Calculated properties

compound & symmetry & theory & result \\
\hline
Al6Sb4O15 & P3 & r2SCAN meta-GGA & shear modulus 31 GPa; Young's modulus 75 GPa \\
KNaRuOsO6 & R-3 & r2SCAN+rVV10 & density 5.60 g/cm³; energy above competing phases 39 meV/atom; cohesive energy 4.88 eV/atom \\